Formula & Space group & System & Functional & Remark & ΔE$_{sub}$ [eV] \\
\hline
ScHf$_{2}$Zn$_{9}$ & C2/m & gallium at the zinc position (site 2 of 3), 1 in every 27 substituted & HSE06 & - & -0.16 \\
Nb$_{2}$Ni$_{9}$Cu & P4/mmm & gold at the copper position, 1 in every 4 substituted & GGA-PBEsol & - & 0.22 \\
A-site-ordered perovskite CaPd$_{3}$V$_{4}$O$_{12}$ & - & tantalum at the vanadium position, 1 in every 8 substituted & GGA-PBEsol & - & -1.52 \\
RuPtNi$_{2}$Al$_{4}$ & P4/mmm & silver at the platinum position, 1 in every 4 substituted & r²SCAN-L & doubtful: it includes the strain energy of another functional's geometry & 2.38 \\
Ta$_{4}$Nb$_{2}$C$_{3}$ & P3m1 & nitrogen at the carbon position (site 1 of 3), 1 in every 12 substituted & optB88-vdW & doubtful: it includes the strain energy of another functional's geometry & -1.10 \\
Ag$_{2}$In$_{2}$SiS$_{6}$ & Cc & aluminum at the silicon position, 1 in every 4 substituted & r²SCAN & - & 0.20 \\
Zr$_{6}$PtPd & Pm$\bar{3}$ & titanium at the zirconium position, 1 in every 24 substituted & r²SCAN & - & 0.08 \\
HfTaVSi$_{6}$ & P2 & gallium at the silicon position (next to 1 Hf, 5 Si, 1 Ta and 3 V), 1 in every 24 substituted & HSE06 & - & 0.48 \\
W$_{13}$Cr$_{3}$ & Amm2 & titanium at the tungsten position (site 2 of 7), 1 in every 26 substituted & PET-OMAD-S (machine-learned potential) & - & -0.53 \\
Ta$_{2}$MoAlN$_{2}$ & P4/nmm & gallium at the aluminum position, 1 in every 8 substituted & r²SCAN+rVV10 & doubtful: it includes the strain energy of another functional's geometry & 0.41 \\
Rb$_{2}$CdGe & Cmcm & silicon at the germanium position, 1 in every 8 substituted & GGA-PBEsol & - & 0.46 \\
ZrPdAs & P31m & hafnium at the zirconium position, 1 in every 9 substituted & rev-vdW-DF2 & doubtful: it includes the strain energy of another functional's geometry & 0.39 \\
Mg$_{2}$Sc$_{3}$Pt$_{3}$ & P6$_{3}$/mcm & cobalt at the platinum position, 1 in every 12 substituted & PET-OMat-S (machine-learned potential) & - & 2.33 \\
Ti$_{4}$Ir$_{7}$Si$_{6}$ & Im$\bar{3}$m & scandium at the titanium position, 1 in every 8 substituted & r²SCAN+D3(BJ)-ATM & - & -1.24 \\
RuAl2 & Fddd & Au substituting for Al, 1 in 16 & SevenNet-0 (machine-learned potential) & - & 0.64 \\
ScFe$_{4}$Ga & F$\bar{4}$3m & copper at the iron position, 1 in every 16 substituted & SevenNet-0 (machine-learned potential) & - & 0.33 \\
YHfGe & P4/nmm & scandium at the hafnium position, 1 in every 8 substituted & mBEEF & doubtful: it includes the strain energy of another functional's geometry & -0.04 \\
Mn$_{2}$CoAl & F$\bar{4}$3m & indium at the cobalt position, 1 in every 8 substituted & AM05 & doubtful: it includes the strain energy of another functional's geometry & 1.26 \\
Ag5Pb2O6 & P-31m & Cl substituting for O, 1 in 12 & MACE-MPA-0 (machine-learned potential) & - & 0.55 \\
Cr$_{2}$Pd$_{9}$Zn & P4/mmm & iron at the chromium position, 1 in every 8 substituted & PET-OMat-S (machine-learned potential) & not the ground state & 0.00 \\
chalcopyrite silver aluminum selenide & - & zinc at the silver position, 1 in every 10 substituted & SOGGA & - & 0.62 \\
Li2CuAsS4 & I-42m & Ni substituting for Li, 1 in 8 & r²SCAN+rVV10 & - & 2.16 \\
Rh$_{7}$Ga & Fm$\bar{3}$m & silicon at the gallium position, 1 in every 4 substituted & r²SCAN & - & -0.22 \\
Sc$_{2}$Sn$_{3}$Bi & I4$_{1}$/amd & antimony at the tin position (next to 2 Bi, 6 Sc and 4 Sn), 1 in every 12 substituted & GGA-PBEsol & doubtful: it relaxed to a cell whose proportions differ from the given one's by over 8% & -0.10 \\
Hf$_{2}$Pt$_{9}$Zn & P4/mmm & zirconium at the hafnium position, 1 in every 8 substituted & SCAN+rVV10 & doubtful: it includes the strain energy of another functional's geometry & 0.18 \\
LaYGeSe & R3m & Si substituting for Ge, 1 in 7 & HSE06 & doubtful: it includes the strain energy of another functional's geometry & 0.42 \\
PdAl2 & Fm-3m & Ag substituting for Pd, 1 in 8 & AM05 & doubtful: it includes the strain energy of another functional's geometry & 1.58 \\
RaSrHfSnO$_{6}$ & F$\bar{4}$3m & lanthanum at the radium position, 1 in every 4 substituted & PET-MAD-S 1.6 (machine-learned potential) & doubtful: the cell's symmetry or starting geometry may have kept it from a lower structure & -0.34 \\
Ca$_{2}$MgAu$_{3}$Al$_{4}$ & C222 & indium at the aluminum position (site 1 of 3), 1 in every 12 substituted & HSE06 & - & 0.45 \\
Ti$_{2}$WMoC$_{3}$ & P1 & chromium at the titanium position (site 2 of 2), 1 in every 8 substituted & GGA-PBEsol & - & 2.17 \\
AgMnTiS4 & Imma & Pt substituting for Ag, 1 in 4 & vdW-DF2 & doubtful: it includes the strain energy of another functional's geometry & 0.64 \\
Zr$_{2}$ZnGa$_{3}$ & R$\bar{3}$m & hafnium at the zirconium position, 1 in every 8 substituted & r²SCAN+SOC & - & 0.38 \\